DFT results

compound  space group  functional  result
hexagonal CsTc3Te3  P63/m  PBEsol  D_calc 6.93 g cm⁻³; density of states at the Fermi level 0.80 per eV per atom
orthorhombic EuHfO3  -  PBE  D_calc 9.12 g cm⁻³; formation energy with respect to competing phases -48 meV/atom; cohesive energy per atom 6.84 eV per atom
tetragonal Cr5B3  I4/mcm  PBE  D_calc 6.61 g cm⁻³; formation energy with respect to competing phases -6 meV/atom; cohesive energy per atom 5.34 eV per atom; density of states at the Fermi level 0.78 per eV per atom
tetragonal La2MgSi2  P4/mbm  PBEsol  D_calc 4.86 g cm⁻³; density of states at the Fermi level 0.45 per eV per atom
monoclinic Cs3AgAu2Sb2  C2/m  r2SCAN+rVV10  D_calc 6.62 g cm⁻³; formation energy with respect to competing phases -5 meV/atom; cohesive energy per atom 2.86 eV per atom
Li2Ag2SiTe4  Ccce  r2SCAN  D_calc 4.81 g cm⁻³; cohesive energy per atom 2.97 eV per atom
Mn4WS8  Cm  r2SCAN  D_calc 4.25 g cm⁻³; formation energy with respect to competing phases 125 meV/atom; cohesive energy per atom 4.21 eV per atom
orthorhombic MgIrGa  Fdd2  r2SCAN  D_calc 10.66 g cm⁻³; formation energy with respect to competing phases 54 meV/atom; cohesive energy per atom 4.35 eV per atom; density of states at the Fermi level 0.10 per eV per atom
tetragonal KSr2GdS4  I4/mmm  r2SCAN  D_calc 3.89 g cm⁻³; formation energy with respect to competing phases 73 meV/atom; cohesive energy per atom 4.77 eV per atom
CuTaO3  R-3c  r2SCAN+rVV10  D_calc 8.90 g cm⁻³; formation energy with respect to competing phases 74 meV/atom; cohesive energy per atom 6.48 eV per atom
GdAgIn6  Fm-3m  r2SCAN  D_calc 8.13 g cm⁻³; formation energy with respect to competing phases 87 meV/atom; cohesive energy per atom 2.86 eV per atom; density of states at the Fermi level 0.43 per eV per atom
tetragonal AgF4  I4/mmm  PBE  D_calc 3.90 g cm⁻³; formation energy with respect to competing phases 41 meV/atom; cohesive energy per atom 2.21 eV per atom; density of states at the Fermi level 0.65 per eV per atom